* rhombohedral trithorium tetranitride (Th3N4) (No. 166): Boltzmann equation in r2SCAN+rVV10 r2SCAN BTE coherent share of κ_lat at 300 K 4.55 %, κph anisotropy ratio (max/min, 300 K, r2SCAN-BTE) 1.31, lattice thermal conductivity along the least conductive direction at 300 K (BTE, r2SCAN) 5.27 W/(m·K), average relative linewidth ⟨Γ/ω⟩ at 300 K from the r2SCAN phonon Boltzmann equation 2.80 %, average κ_lat (r2SCAN+vdW, 300 K) 6.37 W/(m·K)
* monoclinic Cu2ZrSe3 (copper zirconium selenide) (No. 12): Boltzmann equation in r2SCAN r2SCAN BTE coherent share of κ_lat at 300 K 11.79 %, κph anisotropy ratio (max/min, 300 K, r2SCAN-BTE) 2.12, lattice thermal conductivity along the least conductive direction at 300 K (BTE, r2SCAN) 0.84 W/(m·K), average relative linewidth ⟨Γ/ω⟩ at 300 K from the r2SCAN phonon Boltzmann equation 5.03 %, avg. lattice thermal conductivity (LTC) at 300 K with the r2SCAN meta-GGA 1.36 W/(m·K)
* alpha-Al4SiC4: Boltzmann equation in r2SCAN r2SCAN BTE coherent share of κ_lat at 300 K 1.18 %, κph anisotropy ratio (max/min, 300 K, r2SCAN-BTE) 1.60, lattice thermal conductivity along the least conductive direction at 300 K (BTE, r2SCAN) 20.25 W/(m·K), average relative linewidth ⟨Γ/ω⟩ at 300 K from the r2SCAN phonon Boltzmann equation 0.89 %, avg. lattice thermal conductivity (LTC) at 300 K with the r2SCAN meta-GGA 28.3 W/(m·K)
* coesite (silicon(IV) oxide) (No. 15): Boltzmann equation in r2SCAN+rVV10 r2SCAN BTE coherent share of κ_lat at 300 K 7.48 %, κph anisotropy ratio (max/min, 300 K, r2SCAN-BTE) 1.58, lattice thermal conductivity along the least conductive direction at 300 K (BTE, r2SCAN) 6.61 W/(m·K), average relative linewidth ⟨Γ/ω⟩ at 300 K from the r2SCAN phonon Boltzmann equation 1.23 %, average κ_lat (r2SCAN+vdW, 300 K) 8.28 W/(m·K) [observed: SiO2 (amorphous, fused silica): thermal conductivity 1.4 W/(m K) (bulk)]
* fluorite europous fluoride: Boltzmann equation in r2SCAN r2SCAN BTE coherent share of κ_lat at 300 K 2.57 %, average relative linewidth ⟨Γ/ω⟩ at 300 K from the r2SCAN phonon Boltzmann equation 3.43 %
* rhombohedral Ga3VO7 (gallium vanadium oxide) (No. 160): Boltzmann equation in r2SCAN r2SCAN BTE coherent share of κ_lat at 300 K 11.00 %, κph anisotropy ratio (max/min, 300 K, r2SCAN-BTE) 1.08, lowest directional κL at 300 K (r2SCAN) 3.92 W/(m·K), average relative linewidth ⟨Γ/ω⟩ at 300 K from the r2SCAN phonon Boltzmann equation 3.90 %, r2SCAN BTE lattice thermal conductivity at 300 K, averaged over x, y and z 4.14 W/(m·K)
* monoclinic Cu2ZnGeTe2Se2 (No. 5): Boltzmann equation in r2SCAN+rVV10 r2SCAN BTE coherent share of κ_lat at 300 K 1.30 %, κph anisotropy ratio (max/min, 300 K, r2SCAN-BTE) 1.13, lattice thermal conductivity along the least conductive direction at 300 K (BTE, r2SCAN) 6.52 W/(m·K), average relative linewidth ⟨Γ/ω⟩ at 300 K from the r2SCAN phonon Boltzmann equation 1.63 %, average κ_lat (r2SCAN+vdW, 300 K) 6.99 W/(m·K)
* orthorhombic Mg2GeSiN4 (No. 31): Boltzmann equation in r2SCAN r2SCAN BTE coherent share of κ_lat at 300 K 0.37 %, κph anisotropy ratio (max/min, 300 K, r2SCAN-BTE) 1.67, lattice thermal conductivity along the least conductive direction at 300 K (BTE, r2SCAN) 44.98 W/(m·K), average relative linewidth ⟨Γ/ω⟩ at 300 K from the r2SCAN phonon Boltzmann equation 0.41 %, avg. lattice thermal conductivity (LTC) at 300 K with the r2SCAN meta-GGA 63.5 W/(m·K)